Simulation summary

With r²SCAN+rVV10, we obtain for monoclinic Cu1 Ni4 O5 [C2/m, monoclinic] a formation energy of -1.11 eV per atom.
Calculations on tetragonal Li2 Na1 O2 Rb1 [P4/nmm, tetragonal] with r2SCAN yield a density of 3.26 g/cm³ and a cohesive energy of 3.30 eV/atom.
Calculations on tetragonal Mn2 O4 Zn1 [I4₁/amd, tetragonal] with PBE yield a magnetic moment of 0.00 μB per atom.
Calculations on monoclinic B1 Eu1 Ga1 S4 [P2, monoclinic] with r2SCAN yield a magnetic moment of 1.00 μB per atom.
Calculations on KOsO2F2 [P4/mbm] with r²SCAN+rVV10 yield a density of 5.72 g/cm³, an energy above competing phases of 0 meV/atom, a cohesive energy of 4.81 eV/atom and a states at Fermi level of 0.24 per eV per atom.
With r2SCAN, we obtain for cubic Co4 Fe3 Si1 [Im-3m, cubic] a density of 7.96 g/cm³, an energy above competing phases of 23 meV/atom, a cohesive energy of 4.99 eV/atom and a states at Fermi level of 0.29 per eV per atom.
With HSE06, we obtain for cubic Ag1 Se1 Tl1 [F-43m, cubic] a calculated least direct gap of 0.57 eV.
Calculations on SrRu2O6 [P-31m] with PBEsol yield a width W of the frontier d bands of 2.27 eV, a strongest hopping in the frontier d bands of 0.361 eV and a spread of the frontier d orbitals' levels of 0.18 eV.
Calculations on rhombohedral O5 Re1 Tl3 [R-3, rhombohedral] with r2SCAN yield a magnetic moment of 0.00 μB per atom.
With PBE, we obtain for RhPdPt2 [P4/mmm] a formation energy of 0.00 eV per atom.
Calculations on ReFeP [P-62m] with r2SCAN yield a shear modulus of 145 GPa and a Young's modulus of 371 GPa.
Calculations on orthorhombic Fe1 Hf1 O3 [Cmcm, orthorhombic] with r²SCAN+U yield a volume of 10.4 Å³ per atom.
Calculations on tetragonal Cr1 Li1 O4 Ti1 [P4₁22, tetragonal] with r²SCAN+U yield a volume of 10.3 Å³ per atom.
With r²SCAN+rVV10, we obtain for NiCrO4 [Cmcm] a formation energy of -1.69 eV per atom.
Calculations on hexagonal Gd5 Sn3 [P6₃/mcm, hexagonal] with r2SCAN yield a largest atomic moment of 7.39 μB, a magnetisation of 1.87 T, a size of the spin polarisation at Fermi level of 82 % and a lead of parallel spins over the best other order of 60 meV per magnetic atom.
Experimentally, K2 Mo1 O4 (C2/m) has a formation enthalpy of -1498.7 kJ/mol (298 K). Calculations on cubic K2 Mo1 O4 [Fd-3m, cubic] with r2SCAN yield a formation energy of -2.24 eV per atom.